{"formula": "SiGe", "sg": "Pnma", "case": "+3% uniaxial strain along [010]", "xc": "mBJ", "calculated minimum direct band gap [eV]": 0.634}